{"formula": "NaCl-type strontia", "case": "point defect Lu_Sr, 1 out of 16", "xc": "SevenNet-l3i5 (machine-learned potential)", "substitution energy [eV]": -1.10}
{"formula": "SrIn₂P₂", "sg": "R3̄m, no. 166", "case": "point defect Sn_In, 1 out of 14", "xc": "HSE06 hybrid DFT", "remark": "doubtful", "substitution energy [eV]": 1.50}